Simulation summary

According to PET-OMAD-S (machine-learned potential), In₄Ag₂AsPTe₄ (C222) has a Hill shear modulus of 18.37 GPa, a VRH-averaged elastic modulus E of 48.76 GPa, a max. Γ phonon freq. (computed cell) of 289.6 1/cm, a mixing energy relative to AgIn₂AsTe₂ and AgIn₂PTe₂ in the I4̄m2 structure of -0.125 meV/atom, a Poisson's ratio from the Hill-averaged bulk and shear moduli of 0.327 and a polycrystalline longitudinal sound velocity of 3.512 km s⁻¹.
At the MACE-MPA-0 (machine-learned potential) level, the (110) surface of CuRuMo₂ (P4mm) (4.5 Å thick) shows a surface energy σ of 1.80 J/m².
At the PBEsol level, a neutral Mn vacancy (V_Mn) in Ni₇Pt₂FeMn₂ (Cmmm) (24-atom supercell, elemental reference states) shows an energy of formation of 2.08 eV.
At the r2SCAN level, a neutral Zr vacancy (V_Zr) (next to 4 Hf and 8 Zr) in InZr₆Hf (P4/mmm) (simulation box of 32 atoms) shows an electronic DOS in a window of about ±0.4 eV centered on the Fermi energy of 1.165 states/eV per atom.
According to mBEEF, a Co substitutional on Ni (Co_Ni) in NiCuSrP₂ (I4̄m2) (1/5 substitution) (remark: doubtful: it includes the strain energy of another functional's geometry) has a substitution energy of 0.52 eV.
According to MACE-MPA-0 (machine-learned potential), Cu2Pd8Pt (C2/m) has an E_form of -0.05 eV atom⁻¹.
At the r2SCAN level, a Mn substitutional on Ge (Mn_Ge) in Cu₂GeSe₃ (copper germanium selenide) (Cm) (1/5 substitution) shows an electronic DOS in a window of about ±0.4 eV centered on the Fermi energy of 0.274 states/eV per atom, a spin polarisation near the Fermi level of 22.30 %, a total spin magnetic moment of the cell of 3.734 Bohr magnetons and a largest local spin magnetic moment μ_spin of 4.027 Bohr magnetons.
At the PBEsol+SOC level, the (110) surface of RuCoGa2 (Fm-3m) (4.1 Å film) (remark: doubtful: it includes the strain energy of another functional's geometry) shows a surface energy σ of 1.99 J/m².
At the PBEsol+D3(BJ) level, a neutral Br vacancy (V_Br) in Ca₂H₃Br (P3̄m1) (simulation box of 54 atoms) shows a total spin magnetic moment of the cell of 1.002 Bohr magnetons and a largest local spin magnetic moment μ_spin of 0.023 Bohr magnetons.
At the HSE12s level, TaY₆O₁₂ (R3̄) shows an electronic DOS in a window of about ±0.4 eV centered on the Fermi energy of 0.447 states/eV per atom.
According to r2SCAN, a neutral Al-on-Ag antisite (14-fold site) in Ag3Zn3Al2 (C2/m) (32-atom cell, from the pure elements) has an energy of formation of 0.39 eV.
According to PET-OMat-S (machine-learned potential), WMo₄Al₂ (R3m) has a V/N of 15.7 Å³ per atom.
At the HSE06 level, neutral antisite Pd on the Ta sublattice (Pd_Ta) in Ga₂Pd₉Ta (P4/mmm) (48-atom supercell, elemental reference states) (remark: doubtful: it includes the strain energy of another functional's geometry) shows an energy of formation of 2.78 eV.
According to HISS, a sheet of ThOHCl (R-3m) (1 layer) has a CBM effective mass of 3.41 m₀.
At the HSE06 level, the (100) surface of Ag₃Zr₂ (P4/nmm) (5.2 Å thick) (remark: doubtful: it includes the strain energy of another functional's geometry) shows a surface energy σ of 1.59 J/m².
According to PBEsol, AgCuZrSi₂ (F222) (remark: doubtful: it relaxed to a cell whose proportions differ from the given one's by over 8%) has a V/N of 15.3 Å³ per atom.
At the PET-OMat-S (machine-learned potential) level, Pb substituting for Hf (site 1 of 2) in Hf2TaNb3N6 (P3m1) (1 in 8) shows a substitution energy of 6.68 eV.
According to HSE06, the (100) surface of InBa₂O₃Br (P4/nmm) (10.6 Å thick) has a calculated band gap of 2.75 eV.
At the AM05 level, a Cu substitutional on Co (Cu_Co) in B2 cobalt aluminide (1/16 substitution) shows an electronic DOS in a window of about ±0.4 eV centered on the Fermi energy of 0.515 states/eV per atom.
At the PET-OMat-S (machine-learned potential) level, a Pd substitutional on Cu (Pd_Cu) (site 3 of 3) in AlCu₄Sr₂Ge₃ (C222) (1/12 substitution) shows a substitution energy of -0.96 eV.
At the SevenNet-0 (machine-learned potential) level, CaMgNbN3 (C2) shows a V/N of 14.3 Å³ per atom.
At the HSE06 level, the (100) surface of CdCa₂As₂ (Cmc2₁) (8.6 Å thick) shows an electron affinity of 3.25 eV.
At the EV93 level, neutral H at an interstitial site (Hᵢ) in SnGe₆ (R3̄m) (simulation box of 42 atoms) shows an electronic DOS in a window of about ±0.4 eV centered on the Fermi energy of 0.090 states/eV per atom.
At the HSE06 level, the (0001) surface of AlTaSi (P3₂12) (9.0 Å thick) shows a calculated band gap of 0.00 eV.
According to PBEsol, a Hf substitutional on Zr (Hf_Zr) in Rh₂ZrSc (Fm3̄m) (1/8 substitution) has an electronic DOS in a window of about ±0.4 eV centered on the Fermi energy of 0.756 states/eV per atom.
According to vdW-DF2, a S substitutional on O (S_O) (next to 2 Ni) in Ni₂Y₂O₇ (Fd3̄m) (1/28 substitution) (remark: doubtful: the moment doesn't fit the electron count, so bands are partly filled on this k-mesh) has a total spin magnetic moment of the cell of 2.542 Bohr magnetons and a largest local spin magnetic moment μ_spin of 0.626 Bohr magnetons.
According to r2SCAN, CoFe₉Mn₂ (P6̄m2) (remark: not the ground state) has an electronic DOS in a window of about ±0.4 eV centered on the Fermi energy of 0.965 states/eV per atom, a spin polarisation near the Fermi level of -69.89 % and a largest local spin magnetic moment μ_spin of 3.611 Bohr magnetons.
According to r2SCAN, a neutral Ba vacancy (V_Ba) in PtBaTe (P6₃/mmc) (simulation box of 24 atoms) has a mean radial displacement of the defect's first coordination shell (positive outward) of -0.003 Å and a max. displacement of host atoms of 0.075 Å.
According to vdW-DF2, the neutral K self-interstitial (Kᵢ) in Mo₂FeKO₈ (P3̄m1) (simulation box of 36 atoms) has a total spin magnetic moment of the cell of 14 Bohr magnetons and a largest local spin magnetic moment μ_spin of 3.845 Bohr magnetons.
According to PBEsol, the (100) surface of ZrLaAs (P4/nmm) (10.4 Å thick) has an electronic DOS in a window of about ±0.2 eV centered on the Fermi energy of 1.053 states/eV per atom.
According to HISS+SOC, a (100) thin film of Zn₈Ir (slab thickness ca. 8 Å, Miller indices {110} in the underlying cubic lattice, Cd substitution at the outermost Zn positions) has a calculated band gap of 0.00 eV.
According to r2SCAN+SOC, Sc₄BBi₂ (I4/mmm) has a V/N of 22.9 Å³ per atom.